DFT results

We ran r2SCAN on a Zn atom (neighbours O at 1.85, 1.95 and 2.01 Å; nearest metal In at 2.99 Å; 2.25 Å from the defect) at an O vacancy with one H 3.1 Å away (charge 0; as H on metal; the missing O was bonded to 1 In, 1 Ga and 1 Zn; the metals nearest to the vacant site are In at 1.7 Å, Zn at 2.2 Å, Zn at 3.2 Å, In at 3.4 Å and Ga at 3.4 Å) in low-density a-InGaZnO4 (ρ = 4.75 g/cm³) (remark: not checked against measurements; a learned potential made the glass; the isotropic part lacks core polarization; this form is never the stable one in HSE06) and found that its isotropic ⁶⁷Zn hyperfine coupling is 9.9 MHz, its principal ⁶⁷Zn hyperfine value (smallest in size) is 8.0 MHz, its principal ⁶⁷Zn hyperfine value (middle in size) is 9.1 MHz and its principal ⁶⁷Zn hyperfine value (largest in size) is 12.4 MHz.

When a Zn atom (neighbours O at 1.93, 1.99 and 2.06 Å; nearest metal Ga at 2.86 Å; 2.28 Å from the defect) with the most spin in its sphere at an O vacancy holding one H (charge 0; as H on metal; the missing O was bonded to 2 Ga and 1 Zn; nearest metals Ga at 1.7 Å, Ga at 1.9 Å, Zn at 2.3 Å, Zn at 3.0 Å and Zn at 3.3 Å) in amorphous Ga-Zn-O with Ga:Zn = 1:1 is calculated with LAK on r²SCAN geometries (remark: not checked against measurements; a learned potential made the glass; it may ionize in a larger cell; the isotropic part lacks core polarization; this form is never the stable one in HSE06), the isotropic ⁶⁷Zn hyperfine coupling is 354 MHz, the principal ⁶⁷Zn hyperfine value (smallest in size) is 342 MHz, the principal ⁶⁷Zn hyperfine value (middle in size) is 344 MHz and the principal ⁶⁷Zn hyperfine value (largest in size) is 375 MHz.

We ran r2SCAN on a Zn atom (neighbours O at 1.92, 1.99 and 2.03 Å; H at 1.71 Å; nearest metal Zn at 2.93 Å; 1.71 Å from the defect) at an O vacancy holding one H (charge 0; as H on metal; the missing O was bonded to 5 Zn; nearest metals Zn at 2.0 Å, Zn at 2.2 Å, Zn at 2.2 Å, Zn at 2.4 Å and Zn at 2.5 Å) in amorphous Ga-Zn-O with Ga:Zn = 1:5 (remark: not checked against measurements; a learned potential made the glass; it may ionize in a larger cell; the isotropic part lacks core polarization; this form is never the stable one in HSE06) and found that its isotropic ⁶⁷Zn hyperfine coupling is 13.9 MHz, its principal ⁶⁷Zn hyperfine value (smallest in size) is 12.5 MHz, its principal ⁶⁷Zn hyperfine value (middle in size) is 12.6 MHz and its principal ⁶⁷Zn hyperfine value (largest in size) is 16.5 MHz.